1. (010)-oriented RbAgHgSe2 surface in C2/m, t_film = 6.6 Å: HSE06 theoretical band gap 1.92 eV
2. Mn6AlGa in P4/mmm: LDA net spin moment 0.57 Bohr magnetons per atom
3. HfTiTe4 in P2/m, In substituting for Hf, 1 out of 4: r2SCAN+rVV10 density of states within about 0.4 eV of the Fermi energy 0.341 states/eV per atom
4. Hf4AuZnC2 in P-6m2: PBEsol lowest q = 0 optical phonon frequency ν_opt (minus sign if imaginary) 33.39 cm⁻¹
5. (100)-oriented ZrPd3 surface in I4/mmm, t_film = 7.9 Å: LDA density of states within about 0.2 eV of the Fermi energy 0.478 states/eV per atom
6. B-Ta2O5 in C2/c, (001) surface, 8.1 Å film: HSE06 ionization energy 9.49 eV
7. Co5NiAl6 in Immm: HISS net spin moment 0.48 Bohr magnetons per atom
8. PdTl2Br4Cl2 in I4/mmm: PET-MAD-S 1.6 (machine-learned potential) V/N 28.9 Å³ per atom
9. (001)-oriented Al2GeO5 surface in Cmcm, t_film = 4.7 Å: WC conduction band minimum below the vacuum level 3.38 eV
10. CoNiGe4 in Fmmm, Al substituting for Ge, 1 out of 16: BEEF-vdW (remark: doubtful: it includes the strain energy of another functional's geometry) substitutional energy -0.71 eV
11. Pb6S4SeTe in Cm, neutral Pb vacancy (next to 3 S and 2 Te), 36-atom cell, from the pure elements: mBEEF (remark: doubtful: it includes the strain energy of another functional's geometry) defect formation enthalpy ΔHf 1.70 eV
12. Sn5Ge8Si in Cm: AM05 density of states within about 0.4 eV of the Fermi energy 0.087 states/eV per atom
13. TaNb2Ge6 in C222: r2SCAN lattice parameter a 4.974 Å, lattice constant b 8.618 Å, c-axis lattice parameter 6.768 Å
14. TiVO4 in C222_1: PBEsol+DMFT largest persistent d-electron local moment in the paramagnet 0.973 μB, instantaneous d-shell moment (maximum over sites) 1.550 μB, effective mass enhancement 5.008
15. FrNiBr3 in P6_3/mmc, neutral Ni antisite on the Br site, 30-atom supercell: HSE06 (remark: doubtful) theoretical widest DOS gap near the Fermi level EF 1.711 eV
16. (110)-oriented Sc4PdGa3 surface in P4/mmm, t_film = 7.0 Å: HSE12 density of states within about 0.2 eV of the Fermi energy 0.601 states/eV per atom